According to SCAN, chalcopyrite lithium indium telluride [I-42d] has a calculated direct band gap of 1.693 eV. When it is measured, the band gap is 1.5 eV (tetragonal, direct).